Computed values

| Compound | Symmetry | Functional | Density [g/cm³] | Energy above competing phases [meV/atom] | Cohesive energy [eV/atom] |
|---|---|---|---|---|---|
| sodium tetratungstate | P-1 | DFT-r2SCAN | 6.27 | -6 | 6.07 |